Calculated properties

According to PET-OMat-S (machine-learned potential), a (110) slab of VWSn (I4/mmm) (thickness t = 8.9 Å) has a γ_surf of 1.73 J m⁻².
At the MS0 level, the (100) surface of TaMo (C2/m) (15.9 Å film) (remark: doubtful: it includes the strain energy of another functional's geometry) shows a γ_surf of 3.09 J m⁻².
At the DFT (PBEsol) level, a (100) slab of NbNiSi2 (P4/nmm) (thickness t = 5.3 Å) shows a γ_surf of 2.55 J m⁻².
According to DFT (PBEsol), a (110) slab of CuAsO4 (I41md) (thickness t = 6.7 Å) has a γ_surf of 0.48 J m⁻².
According to HSE06 hybrid DFT, the (001) surface of K2UO4 (I4/mmm) (19.8 Å film) has a γ_surf of 0.19 J m⁻².
At the r²SCAN+D4 level, the (0001) surface of 9R Li (R-3m) (14.9 Å film) (remark: doubtful: it includes the strain energy of another functional's geometry) shows a γ_surf of 0.56 J m⁻².
At the r2SCAN meta-GGA level, the (110) surface of HfZrAuAg (P4mm) (7.3 Å film) shows a γ_surf of 1.66 J m⁻².
According to r2SCAN meta-GGA, a (010) slab of NbW2Mo (Immm) (thickness t = 9.0 Å) has a γ_surf of 3.13 J m⁻².
According to TM, a (100) slab of Pt4Cu3 (I4/mmm) (thickness t = 6.8 Å) (remark: doubtful: it includes the strain energy of another functional's geometry) has a γ_surf of 2.35 J m⁻².
According to HSE06 hybrid DFT, a (110) slab of B2 ScPt (thickness t = 11.5 Å) (remark: doubtful: it includes the strain energy of another functional's geometry) has a γ_surf of 1.30 J m⁻².
According to SevenNet-l3i5 (machine-learned potential), a (110) slab of ordered Zr0.5Ti0.5Pd (P4/mmm) (thickness t = 6.5 Å) has a γ_surf of 1.11 J m⁻².
According to HSE06 hybrid DFT, a (11-20) slab of SrLaCu2Sb2 (P-3m1) (thickness t = 6.6 Å) (remark: doubtful: it includes the strain energy of another functional's geometry) has a γ_surf of 0.93 J m⁻².
At the r2SCAN meta-GGA level, a (11-20) slab of Au3Ag2In (P-6m2) (thickness t = 8.9 Å) shows a γ_surf of 0.74 J m⁻².
According to DFT (PBEsol), a (11-20) slab of InAu2Sb (R-3m) (thickness t = 4.2 Å) has a γ_surf of 0.64 J m⁻².
At the PET-OMAD-S (machine-learned potential) level, a (100) slab of CsSnSe3 (P-1) (thickness t = 17.7 Å) shows a γ_surf of 0.16 J m⁻².
According to r2SCAN meta-GGA, the (110) surface of TiVC (I-42d) (9.7 Å film) (remark: doubtful: the cells may be in different spin or electronic states, so their differences needn't come from the stated change) has a γ_surf of 3.17 J m⁻².
At the r²SCAN+rVV10 level, a (10-10) slab of SrAu6Si (R-3m) (thickness t = 9.7 Å) (remark: doubtful: it includes the strain energy of another functional's geometry) shows a γ_surf of 0.83 J m⁻².
At the r2SCAN meta-GGA level, a (100) slab of In3B2PAs4 (Imm2) (thickness t = 7.6 Å) shows a γ_surf of 0.42 J m⁻².
At the HSE06 hybrid DFT level, a (010) slab of Y4ZnGa3 (Imm2) (thickness t = 6.4 Å) (remark: doubtful: it includes the strain energy of another functional's geometry) shows a γ_surf of 1.35 J m⁻².
At the r2SCAN meta-GGA level, a (110) slab of MgC2 (magnesium dicarbide) (P42/mnm) (thickness t = 11.1 Å) shows a γ_surf of 0.79 J m⁻².
According to DFT (PBEsol), a (100) slab of CoNiSi4 (Pmmn) (thickness t = 5.6 Å) has a γ_surf of 1.85 J m⁻².
At the PET-MAD-S 1.6 (machine-learned potential) level, a (10-10) slab of Pd2AuCuSn4 (P-3m1) (thickness t = 10.7 Å) shows a γ_surf of 0.84 J m⁻².
At the HSEsol level, a (100) slab of SrCoNiP2 (I-4m2) (thickness t = 3.8 Å) (remark: doubtful: it includes the strain energy of another functional's geometry) shows a γ_surf of 1.11 J m⁻².
At the DFT (PBEsol) level, the (110) surface of Mg4ZnIn5 (P4/mmm) (8.9 Å film) shows a γ_surf of 0.66 J m⁻².
At the DFT-LDA level, a (110) slab of Mo3Cr4 (I4/mmm) (thickness t = 4.2 Å) (remark: doubtful: it includes the strain energy of another functional's geometry) shows a γ_surf of 3.24 J m⁻².
According to DFT-LDA, a (010) slab of RbKSe5 (Cm) (thickness t = 12.6 Å) (remark: doubtful: it includes the strain energy of another functional's geometry) has a γ_surf of 0.38 J m⁻².
According to r²SCAN+SOC, a (100) slab of PbSn4S5 (I4) (thickness t = 9.1 Å) (remark: doubtful: it includes the strain energy of another functional's geometry) has a γ_surf of 0.11 J m⁻².
According to PET-MAD-S 1.6 (machine-learned potential), a (001) slab of Ti3Zn2N (P4132) (thickness t = 6.8 Å) has a γ_surf of 2.39 J m⁻².
According to PET-OMat-S (machine-learned potential), a (100) slab of MgHfBi (P4/nmm) (thickness t = 4.3 Å) has a γ_surf of 0.98 J m⁻².
At the r2SCAN meta-GGA level, a (11-20) slab of ZnMoF6 (R-3) (thickness t = 13.0 Å) shows a γ_surf of 0.62 J m⁻².
At the r2SCAN meta-GGA level, the (11-20) surface of BaV2F6 (P-31m) (5.5 Å film) (remark: not the ground state) shows a γ_surf of 0.65 J m⁻².
According to r2SCAN meta-GGA, a (100) slab of Sr4Sb2N (I4/mmm) (thickness t = 7.5 Å) has a γ_surf of 0.71 J m⁻².